[PBE] RbNaHI (P4mm), -1% uniaxial deformation along [001] (remark: without LO-TO splitting): highest phonon wavenumber at q = 0 (without LO–TO splitting) = 754 cm⁻¹
[r2SCAN] CuBiOTe (P4/nmm), biaxially strained by +1% in the (100) plane: strain energy per atom = 1.407 meV/atom, average of the two in-plane principal stresses (tension taken as positive) = 1.265 GPa
[r2SCAN] YGa5N6 (P-3m1): hole effective mass (harmonic mean over directions) = 0.975 m_0
[r2SCAN] HgMg7Te8 (Pm): hole effective mass (harmonic mean over directions) = 0.440 m_0